- Ru (0001), bare, reaction Hf(NEtMe)4 → Hf(NEtMe)3* + NEtMe* (Hf(NEtMe)4 = tetrakis(ethylmethylamido)hafnium) at a full inhibitor layer of bis(dimethylamino)dimethylsilane (bound by SiMe2(NMe2)2 → SiC6H17N2* + ½ H2; 1.9 per nm²), supercell area of 1.57 nm²: optB88-vdW//r²SCAN+rVV10 (remark: not checked against measurements; a product has no bond to the surface, and might desorb; other bonds change too; the inhibitors move aside, over an unknown barrier) reaction energy (from the separated reactants to the adsorbed products) 0.97 eV
- a-SiO$_2$, reaction Si-O + HBr → Si-Br + H-O of one molecule with one Si-O bond, single typical site: bond length 1.62 Å, Si under attack with 4 O neighbors, departing O with 2 Si neighbors and a bond angle of 128°: PBE0-D3(BJ) on r²SCAN+rVV10 geometries (remark: the same calculation in r2SCAN+rVV10 missed its lab check on reaction energies; a learned potential made the glass) reaction energy (from the free gas and the empty glass, negative if favourable) 1.17 eV
- elementary step CH$_2$CHCCH$_2$* + O* → CH$_2$CHCCH* + OH* on Mo(110): optB88-vdW//rev-vdW-DF2 (remark: not checked against measurements) reaction energy (each species adsorbed separately) 0.45 eV
- Si(100)-(2×1) with H-Si-Si-H surface dimers (one H per dimer atom), reaction MoO2Cl2 → MoOCl2* + O*, supercell area of 1.18 nm²: r²SCAN+rVV10 (remark: not checked against measurements; the path was followed in a higher electronic state) reaction energy (from the separated reactants to the adsorbed products, with the surface annealed) -1.03 eV
- elementary step CH$_3$NHCH* + * → CH$_3$NHC* + H* on Rh(111): r²SCAN+rVV10//rev-vdW-DF2 (remark: not checked against measurements; the slab's lower magnetic state isn't used) reaction energy (each species adsorbed separately) -0.51 eV
- hydroxylated m-HfO$_2$($\bar{1}$11) (2.3 terminal OH/nm², 2.3 bridging OH/nm², 2.3 H$_2$O/nm²), etch step *Hf + *OH + HF(g) + NH3(g) → *Hf-F + H2O(g) + NH3(g) (HF turning OH into H2O, with NH3 as the proton's relay), cell area 1.31 nm²: HSE06-D3(BJ)//r²SCAN+rVV10 (remark: not checked against measurements; the product is barely a minimum) reaction energy (from the separated reactants to the adsorbed products, before desorption) -1.98 eV
- AlH$_3$Cl* + WOCl$_3$* → WHOCl$_3$* + AlH$_2$Cl* on W(110): r²SCAN+rVV10//rev-vdW-DF2 (remark: this method puts whole depositions too far uphill) reaction energy (each species adsorbed separately) 0.46 eV